First-principles data

Within DFT-r2SCAN, Ti2AlSn (I-4m2, tetragonal) is found to have a mean Bader atomic volume of titanium of 12.8 Å^3, a mean Bader atomic volume of aluminum of 18.7 Å^3 and a mean Bader atomic volume of tin of 26.2 Å^3.